DFT results

Calculations on R3̄c GaF₃(101̄1) with a P4̄2₁c Pd₄Se(100) overlayer with r²SCAN+rVV10 yield a minimum atom–atom distance between film and substrate of 2.13 Å and a potential step due to the interface dipole of -3.32 eV.